harmonic transition-state theory on RPBE//rev-vdW-DF2 predicts that the reaction SiCl2CH3* → CH3* + SiCl2* on Si-terminated HfSi(210) (axes b < c < a) has a 200 °C forward rate constant, log10(k/s⁻¹) of -0.6, a 300 °C forward rate constant, log10(k/s⁻¹) of 1.8, a 400 °C forward rate constant, log10(k/s⁻¹) of 3.5 and a 300 °C reverse rate constant per site at unit coverages, log10(k/s⁻¹) of 11.6. PBEsol gives Sn/Ru(0001) (single adatom) (remark: the same calculation in r2SCAN+rVV10 missed its lab check on metal adatoms) an adatom adsorption energy E_ads (gas-phase atom as zero, negative if bound) of -4.785 eV. PBEsol on r2SCAN geometries gives solute Bi atoms in Ir (space group Fm-3m, cubic) (remark: the same calculation in r2SCAN missed its lab check on differences between solutes) an equilibrium activation energy for diffusion by the vacancy mechanism, relative to its most stable site of 3.80 eV. HSE06-D3(BJ)//r2SCAN+rVV10 predicts that the etch step I2(g) → I (on its neighbour I) + I (on the site's own Ge), with the surface's Ge-I parted (the first reaction of I2 near the Ge-Ge back bond of (*Ge)GeI3; once the site has reacted with 2 HI) on Ge(111), with one H on each top Ge atom (1.25 nm² cell) (remark: not checked against measurements) has an energy of adsorption before the reaction step (negative if bound) of -0.83 eV and an energy of the product relative to the separated reactants of -0.79 eV.